{"compound": "TiAlN2", "space_group": "I41/amd", "system": "Cl trapped at a vacancy of Al, Cl next to 6 N and 3 Ti and 1 Al, one Ti atom moved from its own site to a site of Al, including the vacancy's formation, Cl taken from HCl with release of H2, removed Al referred to the pure element", "method": "r²SCAN+rVV10 on rescaled r²SCAN geometries", "remark": "not checked against measurements", "solution energy (without zero-point energy) [eV]": 7.73, "solution energy (with zero-point energy from r2SCAN) [eV]": 7.75}
{"compound": "niobium subnitride (Nb2N)", "space_group": "P-31m, #162", "system": "Au dopant on a Nb site, rich limits from the elemental reference phases or the onset of spontaneous vacancy formation, neglecting secondary compound phases", "method": "DFT-r2SCAN", "remark": "not checked against measurements", "solution energy (Nb-rich, Au from bulk Au) [eV]": 3.25, "solution energy (N-rich, Au from bulk Au) [eV]": 1.67}
{"compound": "amorphous Ta40W35Si25 with one added Ga atom", "system": "largest interstitial voids as initial sites, relaxed, arithmetic mean over sites", "method": "DFT-r2SCAN", "remark": "not checked against measurements; a learned potential made the glass; an estimate, as the glass settled further at some sites; the glass settled further at some sites", "solution energy (against bulk Ga) [eV]": 0.67}
{"compound": "N5 Ta4", "space_group": "I4/m, #87", "system": "Pt dopant on a N site, lowest of the nonequivalent sites, elemental-reference or zero-vacancy-energy bounds for the rich limits, equilibrium with other compounds disregarded", "method": "DFT-r2SCAN", "remark": "not checked against measurements", "solution energy (Ta-rich, Pt from bulk Pt) [eV]": 1.64, "solution energy (N-rich, Pt from bulk Pt) [eV]": 3.20}
{"compound": "Al1 N1 Ti2", "space_group": "P63/mmc, #194", "system": "F at a vacancy trap on the Al sublattice, F coordination: 3 Ti, incl. E_f(V_Al) vs. elemental Al, F source: F2 gas", "method": "DFT-r2SCAN", "remark": "not checked against measurements", "solution energy (without zero-point energy) [eV]": -1.41, "solution energy (with zero-point energy) [eV]": -1.37}
{"compound": "Al1 C1 Ta2", "space_group": "P63/mmc, #194", "system": "Ir dopant on an Al site", "method": "optB86b-vdW on r²SCAN geometries", "remark": "not checked against measurements", "solution energy (against bulk Ir and bulk Al) [eV]": 0.31}
{"compound": "nickel monosilicide (NiSi)", "space_group": "Pnma, #62", "system": "Be dopant on a Si site, rich limits from the elemental reference phases or the onset of spontaneous vacancy formation, neglecting secondary compound phases", "method": "PBEsol on r²SCAN geometries", "remark": "not checked against measurements", "solution energy (Ni-rich, Be from bulk Be) [eV]": -0.57, "solution energy (Si-rich, Be from bulk Be) [eV]": 0.61}
{"compound": "vanadium mononitride (VN)", "space_group": "P-6m2, #187", "system": "Bi dopant on a vanadium site, rich limits from the elemental reference phases or the onset of spontaneous vacancy formation, neglecting secondary compound phases", "method": "optB86b-vdW on r²SCAN geometries", "remark": "not checked against measurements", "solution energy (V-rich, Bi from bulk Bi) [eV]": 9.45, "solution energy (N-rich, Bi from bulk Bi) [eV]": 6.72}
{"compound": "amorphous Ni50Zr50 with one added Be atom", "system": "largest interstitial voids as initial sites, relaxed, arithmetic mean over sites", "method": "PBEsol on r²SCAN geometries", "remark": "not checked against measurements; a learned potential made the glass", "solution energy (against bulk Be) [eV]": -0.09}
{"compound": "rhodium monosilicide (RhSi)", "space_group": "Pnma, #62", "system": "Re dopant on a Si site", "method": "optB86b-vdW on r²SCAN geometries", "remark": "not checked against measurements", "solution energy (against bulk Re and bulk Si) [eV]": 4.07}
{"compound": "niobium trialuminide (NbAl3)", "space_group": "I4/mmm, #139", "system": "Mg dopant on an Al site, most stable of the symmetry-inequivalent sites", "method": "RPBE on r²SCAN geometries", "remark": "not checked against measurements", "solution energy (against bulk Mg and bulk Al) [eV]": 0.83}
{"compound": "amorphous Si2N2O with one added Rh atom", "system": "q = +3, midgap Fermi level, mean over the most stable site in each supercell", "method": "r²SCAN+rVV10 on r²SCAN geometries", "remark": "not checked against measurements; a learned potential made the glass; the guest binds to a flaw of the glass in some cells", "solution energy (against bulk Rh) [eV]": 7.77, "solution energy (against a free Rh atom) [eV]": 1.99}
{"compound": "tantalum diboride (TaB2)", "space_group": "P6/mmm, #191", "system": "O at a vacancy trap on the Ta sublattice, O coordination: 2 B, incl. E_f(V_Ta) vs. elemental Ta, O source: O2 gas", "method": "r²SCAN+rVV10 on rescaled r²SCAN geometries", "remark": "not checked against measurements; the real crystal is probably full of vacancies, unlike this ideal one", "solution energy (without zero-point energy) [eV]": 0.67, "solution energy (with zero-point energy from r2SCAN) [eV]": 0.73}
{"compound": "gold (Au)", "space_group": "Fm-3m, #225", "system": "Be at a substitutional site", "method": "DFT-r2SCAN", "remark": "not checked against measurements", "solution energy (against bulk Be) [eV]": 0.43}
{"compound": "trimolybdenum silicide (Mo3Si)", "space_group": "Pm-3n, #223", "system": "Sn dopant on a Mo site", "method": "DFT-r2SCAN", "remark": "not checked against measurements", "solution energy (against bulk Sn and bulk Mo) [eV]": 3.31}
{"compound": "amorphous La2O3 with one added Ba atom", "system": "q = +2, midgap Fermi level, mean over the most stable site in each supercell", "method": "PBEsol on r²SCAN geometries", "remark": "not checked against measurements; a learned potential made the glass; the glass settled further in some cells", "solution energy (against bulk Ba) [eV]": -2.83, "solution energy (against a free Ba atom) [eV]": -4.95}